Simulation summary

At the DFT (r2SCAN) level, orthorhombic Hf2Zr3In3 intermetallic (space group #71) shows a bulk modulus K of 105 GPa.

According to DFT (r2SCAN), tetragonal AsFeMn (space group #129) has a bulk modulus K of 97 GPa.